Computed values

[vdW-DF-cx] Zr-Rh-Cu-In compound ZrRhCuIn, (110)-oriented film, about 9 Å thick: calculated bandgap = 0.00 eV